First-principles data

DFT-HSE06 run on tetragonal LaO2 [No. 139] finished: ΔHf = -2.3 eV atom⁻¹
mBEEF run on rhombohedral ordered InTe0.5Se0.5 [No. 160] (remark: doubtful: it includes the strain energy of another functional's geometry) finished: ΔHf = -0.5 eV atom⁻¹
DFT-HSE06 run on tetragonal ordered In0.5Al0.5Au [No. 123] finished: ΔHf = -0.2 eV atom⁻¹
RPA@r²SCAN run on trigonal Na2SnF6 [No. 162] finished: ΔHf = -2.9 eV atom⁻¹
DFT-HSE06 run on MgTiPtZn [F-43m] finished: ΔHf = -0.6 eV atom⁻¹
DFT (LDA) run on trigonal TlGa3Al2P6 [No. 156] finished: ΔHf = -0.3 eV atom⁻¹
r²SCAN+SOC run on orthorhombic InGa2Zn [No. 47] (remark: doubtful: it includes the strain energy of another functional's geometry) finished: ΔHf = 0.1 eV atom⁻¹
optB88-vdW run on rhombohedral ordered MoS1.75Te0.25 [No. 160] (remark: doubtful: it includes the strain energy of another functional's geometry) finished: ΔHf = -0.8 eV atom⁻¹